Simulation summary

- ordered In0.5Al0.25Ga0.25As0.75Sb0.25 in Pm: DFT (PBE) (remark: doubtful: it includes the strain energy of another functional's geometry) alloy formation enthalpy from the Pm parent compounds In2Ga2As3Sb and In2Al2As3Sb -2.198 meV per atom